Simulation summary

Within HSE06+D3, Al(NH$_{3}$)$_{2}$I$_{3}$ [#12] is found to have a cell volume per atom of 16.5 A^3/atom.
Within r2SCAN, of the electrons alone, at long wavelengths, K$_{2}$ThSb$_{2}$ [#164] is found to have an optical anisotropy Δn of 0.807 and a refractive index (RI) of 3.029.
Within DFT-r2SCAN, Pt6HgIn5 [Imm2] is found to have a cell volume per atom of 20.6 A^3/atom.
Within DFT-PBEsol, Rb$_{2}$NbO$_{3}$F [#8] is found to have a density of 4.79 g/cc.
Within r2SCAN, on the structure from r2SCAN, of the electrons alone, at long wavelengths, Na$_{3}$Br$_{3}$(ClO$_{2}$)$_{2}$ [#12] is found to have an index of refraction computed with r²SCAN of 1.734 and an optical birefringence from the r2SCAN functional of 0.390.
Within DFT-r2SCAN, PaRuSn [#12] is found to have an E$_{form}$ of -0.58 eV/atom.
spinel CdGa2O4 [Fd-3m] was studied in DFT-HSE06, where its cell volume per atom equals 11.4 A^3/atom.
Within DFT-r2SCAN, Li$_{2}$PdC$_{3}$ [#164] is found to have a cell volume per atom of 12.8 A^3/atom.